Q: What does PBEsol on r2SCAN+rVV10 geometries give for a shorted capacitor of polar (Pca21) Hf0.5Zr0.5O2 (001) between Mo(110) electrodes (8 cation planes thick, ordered alloy, bcc Mo strained to fit the film, abrupt single-domain model, polarization counted from cubic fluorite, with Ti in place of the metal of the electrode's first plane at its top interface) (remark: not checked against measurements)?
A: The energy asymmetry between the polar states, E(Pup) − E(P_down) is 0.57 J/m^2.

Task: estimate the PBEsol with a finer k-mesh on r2SCAN+rVV10 geometries result for a shorted capacitor of polar (Pca21) HfO2 (001) between Ti-ended TiN(111) electrodes (8 cation planes thick, rock-salt TiN strained to fit the film, abrupt single-domain model, polarization counted from cubic fluorite, with 1/2 O added for each outermost cation at its top interface) (remark: not checked against measurements).
Answer: energy asymmetry between the polar states, E(Pup) − E(P_down) 0.00 J/m^2

Task: estimate the PBEsol with a finer k-mesh on r2SCAN+rVV10 geometries result for (001)-oriented polar orthorhombic HfO₂ (space group Pca2_1) between short-circuited (110)-oriented tungsten electrodes (8 cation planes thick, bcc W strained to fit the film, abrupt single-domain model, polarization counted from cubic fluorite, with 1/2 O added for each outermost cation at its top interface) (remark: not checked against measurements).
Answer: energy asymmetry between the polar states, E(Pup) − E(P_down) -0.05 J/m^2

Q: What does PBEsol with a finer k-mesh on r2SCAN+rVV10 geometries give for a capacitor at V = 0 (film: wurtzite AlN (0001), both electrodes: TiN (111) with Ti termination) (8 cation planes thick, rock-salt TiN strained to fit the film, abrupt single-domain model, with 1/3 N added for each outermost cation at its top interface) (remark: not checked against measurements)?
A: The energy asymmetry between the polar states, E(Pup) − E(P_down) is -1.67 J/m^2.

Task: estimate the PBEsol with a finer k-mesh on r2SCAN+rVV10 geometries result for a shorted capacitor of polar (Pca21) HfO2 (111) between Ru(0001) electrodes (6 cation planes thick, hcp Ru strained to fit the film, abrupt single-domain model, polarization counted from cubic fluorite, with 1/2 O removed and 1/2 N added for each outermost cation at its top interface) (remark: not checked against measurements).
Answer: energy asymmetry between the polar states, E(Pup) − E(P_down) -0.21 J/m^2

Task: estimate the RPBE on r2SCAN+rVV10 geometries result for a shorted capacitor of polar (Pca21) Hf0.5Zr0.5O2 (001) on Ti-ended TiN(111) and under Nb-ended NbN(111) (8 cation planes thick, ordered alloy, rock-salt TiN and rock-salt NbN strained to fit the film, abrupt single-domain model, polarization counted from cubic fluorite) (remark: not checked against measurements; an electrode reconstructed).
Answer: energy asymmetry between the polar states, E(Pup) − E(P_down) -0.37 J/m^2

Q: What does PBEsol with a finer k-mesh on r2SCAN+rVV10 geometries give for a capacitor at V = 0 (film: wurtzite Al₀.₆₇Sc₀.₃₃N (0001), both electrodes: TiN (111) with Ti termination) (8 cation planes thick, ordered alloy with zigzag chains of the rarer cation, rock-salt TiN strained to fit the film, abrupt single-domain model, with Mo in place of the metal of the electrode's first plane at its top interface) (remark: not checked against measurements; the electrode is strained by up to 5.6%; an electrode reconstructed)?
A: The energy asymmetry between the polar states, E(Pup) − E(P_down) is -0.53 J/m^2.